compound; case; functional; remark; core-level C 1s binding-energy shift (relative to C bonded to N and 3 C in gaseous W(NtBu)2(NMe2)2) [eV]; initial-state part of the C 1s shift (relative to C bonded to N and 3 C in gaseous W(NtBu)2(NMe2)2) [eV]; final-state (screening) part of the C 1s shift (relative to C bonded to N and 3 C in gaseous W(NtBu)2(NMe2)2) [eV]
silanol-terminated α-quartz SiO2(0001) slab (geminal SiOH: 9.7 nm⁻²); "C atom (in C12H31N4W; bonded to N and 3 C; one of 2 alike) of reacted W(NtBu)2(NMe2)2 (turned into C12H31N4W (with H from the slab, on O)), surface coverage 0.70 nm⁻²"; r2SCAN ΔSCF on r2SCAN+rVV10 geometries; "not checked against measurements; other products may be lower"; 0.28; 0.78; -0.50